InGaZnO4 (space group P2/m, monoclinic), F interstitial defect (F(i)), Ga and Zn ordered in rows, charge +2, spin 3/2, about Cs symmetry, nucleus: Ga with 5 O at 1.89 to 2.10 Å, 1.9 Å from the atom with the most spin / HSE06 hybrid DFT (remark: the isotropic part lacks core polarization) / isotropic hyperfine parameter a(⁶⁹Ga) -35.1 MHz / ⁶⁹Ga anisotropic hyperfine parameter b (A∥ = a + 2b) -0.94 MHz
hexagonal GaN, Ga vacancy defect next to Ga-site Fe (v(Ga)–Fe(Ga)), charge -3, spin 5/2, about C1 symmetry, nucleus: Ga with 4 N at 1.92 to 1.96 Å, 3.2 Å from the atom with the most spin, the lower in isotropic coupling's size of 2 such / DD-PBE0 on HSE06 geometries (remark: the isotropic part lacks core polarization) / isotropic hyperfine parameter a(⁶⁹Ga) 6.84 MHz / ⁶⁹Ga anisotropic hyperfine parameter b (A∥ = a + 2b) 0.91 MHz
β-Ga2O3, Ga-site Na (Na(Ga)), charge -1, spin 1/2, on the Ga site with 6 O at a mean 2.00 Å, about C1 symmetry, nucleus: Ga with 4 O at 1.81 to 1.90 Å, 1.9 Å from the atom with the most spin / r2SCAN on HSE06 geometries (remark: the isotropic part lacks core polarization; in a test radical the isotropic part was over 25% off the all-electron value) / isotropic hyperfine parameter a(⁶⁹Ga) -81.6 MHz / ⁶⁹Ga anisotropic hyperfine parameter b (A∥ = a + 2b) -1.91 MHz
zinc-blende GaAs (space group F-43m, cubic), H interstitial defect next to a Ga vacancy defect (H(i)–v(Ga)), charge 0, spin 1, about Cs symmetry, nucleus: Ga with 4 As at 2.45 to 2.47 Å, 2.45 Å from the atom with the most spin, mean of 2 alike / HSE06 hybrid DFT (remark: the ground state is unsure; rough, as it's sensitive to the k-mesh; the isotropic part lacks core polarization) / isotropic hyperfine parameter a(⁶⁹Ga) -21.1 MHz / ⁶⁹Ga anisotropic hyperfine parameter b (A∥ = a + 2b) 3.38 MHz